LaN<sub>2</sub> (Fm-3m)
functional: DFT-PBEsol
volume: 15.9 Å³/atom

Ca<sub>3</sub>Y<sub>3</sub>As<sub>2</sub>PS<sub>3</sub> (Cm)
functional: DFT-PBEsol
volume: 23.1 Å³/atom

Pb<sub>4</sub>Zn<sub>3</sub>SnSe<sub>4</sub>Te<sub>4</sub> (C2/m)
functional: DFT-PBEsol
volume: 26.7 Å³/atom

PtAg (P-3m1)
functional: DFT-PBEsol
volume: 15.7 Å³/atom

Ba<sub>3</sub>Mg<sub>3</sub>Cu<sub>2</sub>Au (P-6)
functional: DFT-PBEsol
volume: 27.6 Å³/atom

W<sub>4</sub>Te<sub>7</sub>S (Pm)
functional: rVV10
volume: 26.1 Å³/atom

MgHg<sub>2</sub>S<sub>3</sub> (Cmc2<sub>1</sub>)
functional: DFT-PBEsol
volume: 24.3 Å³/atom

CrW<sub>5</sub>Pt<sub>2</sub> (P-4m2)
functional: SevenNet-0 (machine-learned potential)
volume: 15.6 Å³/atom

MgPb<sub>2</sub>HgSe<sub>4</sub> (I-42m)
functional: DFT-HSE06
volume: 33.6 Å³/atom

Mo2CoRh5 (Amm2)
functional: DFT-PBEsol
volume: 13.4 Å³/atom

Pt<sub>5</sub>Pd<sub>4</sub> (Immm)
functional: DFT-r2SCAN
volume: 15.1 Å³/atom

YPd<sub>2</sub>Si (Pnma)
functional: MACE-MPA-0 (machine-learned potential)
volume: 17.8 Å³/atom

SnBiSe<sub>3</sub> (R-3)
functional: optB88-vdW
volume: 30.5 Å³/atom

Ni<sub>2</sub>CuAl<sub>2</sub> (R3m)
functional: DFT-PBEsol
volume: 12.1 Å³/atom

Sr2Cu2HfSe5 (C2/m)
functional: PET-OMat-S (machine-learned potential)
volume: 23.6 Å³/atom

LaHS<sub>2</sub> (P2<sub>1</sub>/m)
functional: optB88-vdW
volume: 22.4 Å³/atom